{"compound": "TaPt3Ni", "space_group": "C2/c", "system": "(001) surface, 8.9 Å film", "method": "HSE12s", "density of states within about 0.2 eV of the Fermi level [states/eV per atom]": 0.669}
{"compound": "CuGa3As2Te2", "space_group": "P-4m2", "method": "PET-MAD-S 1.6+D3(BJ) (machine-learned potential)", "volume [Å³ per atom]": 24.6}
{"compound": "Sr3V2O8 (strontium vanadium oxide)", "space_group": "#166", "system": "Na_V center, 1 in every 4 substituted", "method": "r²SCAN", "remark": "doubtful: the cell's symmetry or starting geometry may have kept it from a lower structure", "mean distance from the doped site to its 4 nearest neighbours [Å]": 2.110, "change in volume per atom [%]": 2.906}
{"compound": "ordered Cs0.25Rb0.75AuO", "space_group": "#44", "method": "GGA-PBEsol", "bulk modulus [GPa]": 28}